First-principles data

Within PBEsol + Kubo-Greenwood, randomly placed Si atoms on W sites in W₂N (I4₁/amd) (3.1 defects per 100 lattice sites, i.e. 5% of the W sublattice, static lattice, directionally averaged) (remark: not checked against measurements; many defects may have changed form on relaxing) is found to have a residual (zero-temperature) resistivity of 74.2 μΩ-cm and a specific residual resistivity of the defects ρ0/c of 24 μΩ cm per % of sites.
Antisite disorder in WSi₂ (I4/mmm) (long-range order parameter S = 0.50, with 1 fully ordered and 0 fully disordered, static lattice, directionally averaged) was studied in LDA + Kubo-Greenwood on PBEsol geometries (remark: not checked against measurements; the host has few or slow carriers, so it may be off severalfold; spin-orbit coupling, which is left out, would probably raise it; the lattice partly rebuilt itself on relaxing; a cell changed shape, which a film might not allow), where its residual (zero-temperature) resistivity equals 239 μΩ-cm.
Within r2SCAN + Kubo-Greenwood on PBEsol geometries, randomly placed interstitial C atoms in NiAl (Pm3̄m) (2.8 per 100 lattice sites, initial site selected by a machine-learning potential, static lattice, directionally averaged) (remark: not checked against measurements; the interstitials may not be on their most stable site; another site could change it twofold or more; many interstitials left their starting site) is found to have a residual (zero-temperature) resistivity of 39.1 μΩ-cm and a specific residual resistivity of the defects ρ0/c of 14 μΩ cm per % of sites.
Randomly placed V atoms on Al sites in Al₃V (I4/mmm) (D022 structure, 6.2 per 100 lattice sites, or 8% of the Al sites, begun with parallel moments, atoms at rest, averaged over directions, two spin channels in parallel) was studied in LDA + Kubo-Greenwood on PBEsol geometries (remark: not checked against measurements; spin mixing could raise it; unreliable and perhaps mostly an artifact, as the method gives even the perfect crystal a sizable resistivity; the host has few or slow carriers, so it may be off severalfold), where its residual (zero-temperature) resistivity equals 346 μΩ-cm and its specific residual resistivity of the defects ρ0/c equals 55 μΩ cm per % of sites.
Within LDA + Kubo-Greenwood on PBEsol geometries, antisite disorder in Al2Y (Fd-3m) (long-range order parameter 0.76, where 1 is ordered and 0 random, atoms at rest, averaged over directions) (remark: not checked against measurements) is found to have a residual (zero-temperature) resistivity of 144 μΩ-cm.
Randomly placed V vacancies in VSi₂ (P6₂22) (12.2 defects per 100 lattice sites, i.e. 37% of the V sublattice, static lattice, directionally averaged) was studied in PBEsol + Kubo-Greenwood (remark: not checked against measurements; the host has few or slow carriers, so it may be off severalfold), where its residual (zero-temperature) resistivity equals 202 μΩ-cm and its specific residual resistivity of the defects ρ0/c equals 17 μΩ cm per % of sites.
Within PBEsol + Kubo-Greenwood, randomly placed Mo vacancies in Mo₅Si₃ (I4/mcm) (6.2 defects per 100 lattice sites, i.e. 10% of the Mo sublattice, static lattice, directionally averaged) (remark: not checked against measurements) is found to have a residual (zero-temperature) resistivity of 143 μΩ-cm and a specific residual resistivity of the defects ρ0/c of 23 μΩ cm per % of sites.
Within LDA + Kubo-Greenwood on PBEsol geometries, randomly placed interstitial N atoms in NiSi₂ (Fm3̄m) (12.1 defects per 100 lattice sites, static lattice, directionally averaged) (remark: not checked against measurements; not fully relaxed) is found to have a residual (zero-temperature) resistivity of 201 μΩ-cm and a specific residual resistivity of the defects ρ0/c of 17 μΩ cm per % of sites.
Within r2SCAN + Kubo-Greenwood on PBEsol geometries, randomly placed interstitial O atoms in Al₃Sc (Pm3̄m) (2.9 defects per 100 lattice sites, static lattice, directionally averaged) (remark: not checked against measurements) is found to have a residual (zero-temperature) resistivity of 42.8 μΩ-cm and a specific residual resistivity of the defects ρ0/c of 15 μΩ cm per % of sites.
Randomly placed interstitial O atoms in Mo (Im3̄m) (12.0 defects per 100 lattice sites, static lattice, directionally averaged) was studied in LDA + Kubo-Greenwood on PBEsol geometries (remark: not checked against measurements), where its residual (zero-temperature) resistivity equals 72.7 μΩ-cm and its specific residual resistivity of the defects ρ0/c equals 6.1 μΩ cm per % of sites.
Antisite disorder in LiAl (Fd3̄m) (long-range order parameter S = 0.00, with 1 fully ordered and 0 fully disordered, static lattice, directionally averaged) was studied in LDA + Kubo-Greenwood on PBEsol geometries (remark: not checked against measurements; a cell changed shape, which a film might not allow), where its residual (zero-temperature) resistivity equals 80.8 μΩ-cm.
Within r2SCAN + Kubo-Greenwood on PBEsol geometries, randomly placed Ti vacancies in TiSi₂ (Fddd) (6.2 defects per 100 lattice sites, i.e. 19% of the Ti sublattice, static lattice, directionally averaged) (remark: not checked against measurements) is found to have a residual (zero-temperature) resistivity of 115 μΩ-cm and a specific residual resistivity of the defects ρ0/c of 19 μΩ cm per % of sites.